Simulation summary

Calculations on a Si atom (bonded to 2 O at 1.62 to 1.65 Å, 1 Si at 2.37 Å and 1 Ge at 2.43 Å; 1.0 Å into the Si0.75Ge0.25 from the interface) in a stack of SiO2 film on a relaxed Si0.75Ge0.25(001) substrate with HSE06 ΔSCF (remark: atoms' shifts narrowly missed their lab check; one small model of the interface; the alloy is an ordered stand-in; the frozen core made Si's shifts 12% too large in test molecules) yield a core-level Si 2p binding-energy shift (relative to the mean line inside the Si0.75Ge0.25) of 2.02 eV. Calculations on a Si atom (bonded to 4 Si at 2.31 to 2.34 Å; 4.4 Å from the defect's centre; 7.7 Å into the Si from the interface) at interstitial H (charge -1; 9.0 Å into the Si from the interface) in a stack of SiO2/Si(001) under 1.5% biaxial compressive strain with PBEsol ΔSCF on HSE06 geometries (remark: atoms' shifts narrowly missed their lab check; one small model of the interface; the frozen core made Si's shifts 12% too large in test molecules) yield a core-level Si 2p binding-energy shift (relative to the same atom without the defect) of -0.27 eV, an initial-state part of the Si 2p shift (relative to the same atom without the defect) of -0.27 eV and a final-state (screening) part of the Si 2p shift (relative to the same atom without the defect) of 0.00 eV. With PBEsol ΔSCF on r²SCAN geometries, we obtain for N on Si's site in zinc-blende SiGe (F-43m) (an ordered alloy, charge +1, atom: Si with 4 Ge at 2.39 to 2.45 Å, 3.8 Å from the defect) (remark: such values missed their lab check; one k-point can split like atoms by about 0.3 eV; the frozen core may make Si's shifts 10 to 20% too large) a core-level Si 2p binding-energy shift (relative to the perfect crystal) of 0.26 eV. With HSE06 ΔSCF on r²SCAN geometries, we obtain for the Si-O pair (Si_In–O_i) in bixbyite indium sesquioxide (charge -1, on the In site with 6 O at 2.13 to 2.23 Å, atom: Si with 4 O at 1.63 to 1.67 Å, part of the defect) (remark: such values missed their lab check; the frozen core may make Si's shifts 10 to 20% too large) a core-level Si 2p binding-energy shift (relative to Si on In's site at charge +1) of -1.40 eV. With HSE06 ΔSCF, we obtain for a Si atom (bonded to 3 O at 1.61 to 1.64 Å and 1 Si at 2.42 Å; 1.4 Å from the defect's centre; 4.1 Å into the amorphous SiO2 from the interface) at an O vacancy (charge 0; 3.3 Å into the amorphous SiO2 from the interface) in a stack of orthorhombic Hf0.5Zr0.5O2(100) slab supported on non-crystalline SiO2 (remark: atoms' shifts narrowly missed their lab check; one small model of the interface; the alloy is an ordered stand-in; the frozen core made Si's shifts 12% too large in test molecules) a core-level Si 2p binding-energy shift (relative to the same atom without the defect) of -0.62 eV. Calculations on a Si atom (bonded to 4 O at 1.61 to 1.64 Å; 6.1 Å into the amorphous SiO2 from the interface at the N face (000-1) of GaN) (the higher in binding energy of 2 such) in a stack of polar-oriented GaN with SiO2 overlayers with r²SCAN ΔSCF on HSE06 geometries (remark: atoms' shifts narrowly missed their lab check; one small model of the interface; the frozen core made Si's shifts 12% too large in test molecules) yield a core-level Si 2p binding-energy shift (relative to the mean line inside the amorphous SiO2) of 0.13 eV. With HSE06 ΔSCF, we obtain for a Si atom (bonded to 3 O at 1.57 to 1.63 Å and 1 F at 1.63 Å; bonded to the added F; 0.1 Å into the amorphous Al2O3 from the interface) at an O vacancy with added F (charge +1; 0.3 Å into the amorphous Al2O3 from the interface) in a stack of amorphous Al2O3/amorphous SiO2 heterostructure (remark: atoms' shifts narrowly missed their lab check; one small model of the interface; includes a wider rearrangement of the stack; the frozen core made Si's shifts 12% too large in test molecules) a core-level Si 2p binding-energy shift (relative to the same atom without the defect) of 2.08 eV. Calculations on a Si atom (bonded to 1 O at 1.68 Å and 3 Si at 2.33 to 2.53 Å; 1.1 Å into the Si from the interface) in a stack of Si2N2O/Si(001) with PBEsol ΔSCF on HSE06 geometries (remark: atoms' shifts narrowly missed their lab check; one small model of the interface; the frozen core made Si's shifts 12% too large in test molecules) yield a core-level Si 2p binding-energy shift (relative to the mean line inside the Si) of 1.09 eV, an initial-state part of the Si 2p shift (relative to the mean line inside the Si) of 0.89 eV and a final-state (screening) part of the Si 2p shift (relative to the mean line inside the Si) of 0.20 eV.